Within vdW-DF-cx, ordered Mg3Ga0.5Al0.5 (P4/mmm) (remark: doubtful) is found to have a DOS near EF (about ±0.4 eV) of 0.379 states/eV per atom.